CCHCH2CCCHCHC* → CCH2CHC* + CCHCHC* on Rh(211) precovered with 5.6 O atoms/nm², slab area 1.07 × 10⁻¹⁴ cm² per cell
functional: r2SCAN+rVV10//rev-vdW-DF2
remark: the same calculation in rev-vdW-DF2 missed its lab check on clean surfaces' barriers; the barrier may be too high, as the path starts above the reactants' lowest state; the saddle has no imaginary mode on a rigid slab; the surface itself rearranges; the layer rearranges into a higher form than its reference, and a lower one may exist; the search may have missed a lower arrangement of the layer; the slab's lower magnetic state isn't used
energy of the transition state less that on the clean surface, both relative to the gas: 1.55 eV

first intermediate in the aqueous cleavage of the Si-N bond of Si(OSi(OH)3)(OH)2-NHSiH3 (a cluster model of nitride with silica on it) by HO2⁻ (keeping its O-O bond), 3 further explicit waters, etchant at 1 mol/L, associative path; at this point: adduct
functional: ωB97M-V/SMD//B3LYP-D4
Si-N Wiberg bond order (bond to the leaving group): 0.74
intrinsic atomic orbital charge on the central Si: 1.82 e
intrinsic atomic orbital charge on the leaving N: -1.19 e

cubic ordered In0.25Al0.75P [P-43m], substitutional Ti on the In site, ordered phase of the alloy
functional: r2SCAN meta-GGA
distance from the Ti atom to its nearest neighbour, P (charge +1): 2.41 Å
displacement of the Ti atom from the lattice site (charge +1): 0.01 Å
distance from the Ti atom to its nearest neighbour, P (charge 0): 2.45 Å
displacement of the Ti atom from the lattice site (charge 0): 0.01 Å
distance from the Ti atom to its nearest neighbour, P (charge -1): 2.48 Å
displacement of the Ti atom from the lattice site (charge -1): 0.00 Å

vacancy-compensated Be-doped Pca2₁ HfO2, Be on 3.12% of cation sites and vacancies on 1.56% of O sites, film orientation (111), biaxial strain -2%, alloy model: one Hf31BeO63 SQS, domain state: single, tensor axes: 1 = long axis, 3 = P direction from the fluorite reference
functional: r2SCAN meta-GGA
remark: not checked against measurements
elastic constant C44: 95 GPa
elastic constant C55: 99 GPa
elastic constant C66: 135 GPa

molybdenum (110) (clean starting surface, added hydrogen coverage 1.2 nm⁻²), recoil ejection of Mo from the surface, Mo kicked along the outward surface normal with 7.981 eV, bonded by 10 Mo-Mo and 1 Mo-H bonds, 1.11 Å beneath the topmost atom, 0.84 nm² supercell, T = 0 K, single trajectory
functional: r2SCAN molecular dynamics
magnetic moment within the Mo's atomic spheres (at 137.19 fs): 4.45 μB
magnetic moment within the Mo's atomic spheres (at 174.59 fs): 4.52 μB
magnetic moment within the Mo's atomic spheres (at 220.79 fs): 4.55 μB

HfO2 [P21/c], cleavage through a sheet of interstitial H in the (-111) plane, baddeleyite structure, axes a < b < c, β = 100°, 4.57 H per nm² or 2 per primitive cell of the plane, neutral cell, cut between atomic planes 0.67 Å apart, with O outermost on both sides
functional: r2SCAN meta-GGA
remark: on a k-mesh that may miss the band edges
calculated band gap (at a rigid opening of 2.2 Å): 3.21 eV

amorphous In-Ga-Zn oxide (In:Ga:Zn = 1:4:1), Ga atom (bonded to 5 O; to 4 O without the defect; 2.70 Å from the defect) at interstitial H (charge -1; as a hydroxyl; nearest metals Zn at 2.4 Å, Ga at 2.4 Å, Ga at 2.4 Å, Ga at 2.5 Å and Ga at 2.7 Å)
functional: r2SCAN meta-GGA
remark: such values missed their lab check; a learned potential made the glass; metals trap two of the electrons, and in HSE06 such forms are almost never as stable as charge +1; includes a lasting rearrangement of the glass
quadrupole coupling C_Q of ⁷¹Ga: -9.4 MHz
field-gradient asymmetry η: 0.64

Si(111), with one Cl on each top Si atom, recoil ejection of Si from the surface, kick along the outward normal to the Si atom, which has 4 Si-Si bonds to the surface and lies 2.83 Å below the highest atom, 1.15 nm² cell at 0 K
functional: r2SCAN molecular dynamics
remark: this method missed its lab check on differences between elements' cohesive energies; it passes close to another atom
threshold recoil energy: 13.6 eV
ratio of the threshold recoil energy to the frozen-atom removal energy: 1.52

single-layer α-In2Se3-structured In2SSe2 with atomic planes Se/In/S/In/Se from the bottom up, concerted switching at fixed lattice vectors, initial configuration with the CN = 4 metal below and the CN = 6 metal above, s the path length through all atomic coordinates
functional: r2SCAN+rVV10
remark: not checked against measurements
energy relative to the start at s = 2.19 Å: 55.7 meV per 5-atom cell
energy relative to the start at s = 2.45 Å: 57.1 meV per 5-atom cell

gas-phase ligand exchange Rh(EtCp)(CO)2 + AlCl3 → RhCl(CO)2 + Al(EtCp)Cl2
functional: transition-state theory with Eckart tunneling on PW6B95-D3(BJ)//ωB97X-D3(BJ)
remark: not checked against measurements; in ωB97M-V at 300 °C it's limited by the products' separation, so only an upper bound
log10 of the rate constant in cm³ molecule⁻¹ s⁻¹ (100 °C, high-pressure limit): -27.7
log10 of the rate constant in cm³ molecule⁻¹ s⁻¹ (200 °C, high-pressure limit): -23.6
log10 of the rate constant in cm³ molecule⁻¹ s⁻¹ (300 °C, high-pressure limit): -20.9
log10 of the rate constant in cm³ molecule⁻¹ s⁻¹ (400 °C, high-pressure limit): -19.0

non-polar orthorhombic (Pbcn) Hf0.5Zr0.5O2 with S on 1.56% of the anion sites, unstressed, disorder represented by a single Hf16Zr16O63S quasirandom cell
functional: HSE06 on r2SCAN+rVV10 geometries
remark: not checked against measurements
energy relative to the polar Pca21 phase: 2.6 meV per formula unit

amorphous Ga-Zn oxide (Ga:Zn = 2:1), Ga atom (bonded to 4 O; 3.16 Å from the defect) at interstitial H (charge -1; as a hydroxyl; nearest metals Ga at 2.4 Å, Ga at 2.6 Å, Ga at 2.8 Å, Ga at 2.9 Å and Ga at 3.1 Å)
functional: r2SCAN meta-GGA
remark: such values missed their lab check; a learned potential made the glass; metals trap two of the electrons
quadrupole coupling C_Q of ⁷¹Ga: 18.0 MHz
field-gradient asymmetry η: 0.43

S vacancy with added NH near the interface of amorphous SiO2 on single-layer MoS2, 1.5 Å from interface 1, on the MoS2 monolayer side
functional: r2SCAN+rVV10
remark: one site in one model; shallow levels aren't counted
stable charge across the gap of monolayer MoS2: 0.00 e

a-Ga-Zn-O (cation ratio Ga:Zn = 1:1), O atom (neighbours Ga at 1.83 Å (which has 4 O), Zn at 1.91 Å (4 O), Zn at 1.94 Å (3 O); 3.03 Å from the defect) at an O vacancy (charge 0; the missing O was bonded to 1 Ga and 2 Zn; nearest metals Ga at 1.5 Å, Zn at 1.6 Å, Zn at 1.8 Å, Zn at 2.9 Å and Zn at 3.8 Å), broadening of 1 eV, energy axis shifted so the ZnO peak matches experiment
functional: r2SCAN with a full core hole
remark: not checked against measurements; a learned potential made the glass
peak cross-section of the O K-edge absorption (the only peak): 0.97 Mb

amorphous In-Ga-Zn oxide (In:Ga:Zn = 3:1:1), O atom (bonded to 2 In and 1 Zn; 2.89 Å from the defect) at an O vacancy holding one H (charge +1; as H on metal; the missing O was bonded to 3 In and 1 Zn; nearest metals In at 2.1 Å, In at 2.2 Å, Zn at 2.2 Å, In at 2.4 Å and Ga at 2.9 Å)
functional: r2SCAN meta-GGA
remark: not checked against measurements; a learned potential made the glass; without the cell's charged background, about 0.2 eV higher per unit of positive charge; with the core hole its sign may differ
initial-state O 1s binding-energy shift (relative to its element's mean in the defect-free film): 0.17 eV
initial-state O 1s binding-energy shift (relative to the same atom without the defect): 0.12 eV

hydroxylated α-Al2O3(0001) (5.1 terminal OH/nm², 5.1 bridging OH/nm²), Cl atom (no bond to the surface; accepting 3 H bonds from O) of reacted HCl (split into Cl (with no bond to the surface) and H (on O)), adsorbed at a surface density of 0.73 × 10¹⁴ per cm²
functional: HSE06 ΔSCF on r2SCAN+rVV10 geometries
remark: its lab check passed, but had no case like this; other products may be lower
core-level Cl 2p3/2 binding energy (from the vacuum level of the adsorbate-free surface, calibrated to one measured line): 204.34 eV

attack of HCl(aq) that breaks the Si–N bond of Si(NH2)3-N(SiH3)2 (a cluster representing silicon nitride), 3 more waters included explicitly, 1 mol dm⁻³ etchant with its components already associated, proceeds directly with no adduct
functional: PBE0-D3(BJ)/SMD//B3LYP-D4
remark: this method missed its lab check; the change with temperature is unreliable; another of the molecules may react from a side branch more easily; ωB97M-V's Si-N barriers are far below those from measured etch rates
log10 of the Eyring rate per bond in s⁻¹ (80 °C, 1 mol/L of preassociated etchant): -0.6

GaAs(100)-(2×2) with As–As dimers on top, one H per dimer, etch step *AsH + HI(g) → I (on 2 Ga) + *AsH-H (HI splitting its H-I bond), periodic surface cell, 1.28 nm² in area
functional: r2SCAN+rVV10
remark: not checked against measurements
activation barrier (from the adsorbed state): 0.64 eV
transition-state energy (relative to the separated reactants): 0.25 eV
reverse barrier: 1.20 eV
overall barrier (largest rise from any state to a later one): 0.64 eV

low-cristobalite SiO2(101) carrying 4.9 single (Q³) SiOH groups per 100 Å², reaction Al-O-H* + SiH(NMe2)3 → Al-O-SiH(NMe2)2* + HNMe2 (next cycle's ligand exchange; following O-H* + AlMe3 → O-AlMe2* + CH4 and then O-AlMe2* + H2O → O-AlMe(OH)* + CH4 and then O-AlMe(OH)* + H2O → O-Al(OH)2* + CH4; the grafted Al is bonded to one O and one OH of the surface), simulation box cross-sectional area: 1.63 nm2
functional: rev-vdW-DF2//r2SCAN+rVV10
remark: r2SCAN+rVV10 missed its lab check on barriers; the saddle covers only part of the step; the starting surface has a lower form
activation barrier (from the adsorbed state): 0.83 eV
transition-state energy (relative to the separated reactants): -0.23 eV
reverse barrier (from the adsorbed products): 1.00 eV
overall barrier (largest rise from any state to a later one, desorption included): 0.83 eV

SiC [F-43m], N on Si's site at the Si core of the Lomer edge dislocation, Burgers vector 1/2⟨110⟩, line along ⟨110⟩, glide plane (001), core structure: 5/7 ring, one defect per 12.3 Å of line
functional: r2SCAN meta-GGA
remark: not checked against measurements; the crystal between the cell's cores is strongly sheared
transition level above the bulk valence band (+1/0, at the core): 1.57 eV
transition level above the bulk valence band (+1/0, in the bulk): 1.35 eV

clean niobium (110) surface, ordered monolayer of the amine C8H19N (R-NH2 → RNH2*, R = octyl), 3.72 molecules/nm², 2 per cell
functional: r2SCAN+rVV10 on rev-vdW-DF2 geometries
remark: this kind of calculation missed its lab check; such changes were mostly too negative
change in work function on coating: -2.49 eV

a-In-Ga-O (cation ratio In:Ga = 1:1), O atom (bonded to 1 In and 2 Ga; 2.83 Å from the defect) at an O vacancy (charge +2; the missing O was bonded to 1 In and 2 Ga; nearest metals In at 2.4 Å, Ga at 2.9 Å, In at 3.3 Å, Ga at 3.4 Å and Ga at 3.5 Å)
functional: HSE06 on r2SCAN geometries
remark: such values missed their lab check; a learned potential made the glass; includes a lasting rearrangement of the glass
quadrupole coupling C_Q of ¹⁷O: 6.46 MHz

reaction AlH(CH3)2* → AlH(CH3)* + CH3* on Al/Ni-terminated NiAl(110) precovered with 5.3 CH3 per nm², slab area 0.94 × 10⁻¹⁴ cm² per cell
functional: RPBE//rev-vdW-DF2
remark: this method puts whole depositions too far uphill
reaction energy (each species adsorbed separately): 0.35 eV

Ir(111) surface with a (2×2) overlayer of O in fcc hollows at 0.25 ML coverage, band of the C-C stretch of CH bonded to two C and Ru (mixed with the bend of CH bonded to two C and Ru; the 4th highest in wavenumber of 4 such; one mode per cell) at the reacting site after the step Ru(EtCp)2 → C14H17Ru* + H* (Ru(EtCp)2 dissociates at a C-H bond of an ethyl's CH3), computational cell 1.0 nm² in area
functional: r2SCAN+rVV10
remark: the product may have lower forms
mean length of the stretching bonds: 1.429 Å
Cartesian force constant between the bond's two atoms (along the bond): 28.0 eV/Å²
share of the named motion in the band: 23 %